Computed values

According to LDA, Mg<sub>2</sub>Zr<sub>2</sub>PdAuIn<sub>2</sub> (space group P-4m2) (remark: doubtful: it includes the strain energy of another functional's geometry) has an energy of mixing from MgZrPdIn and MgZrAuIn in the F-43m structure of -6.453 meV/atom.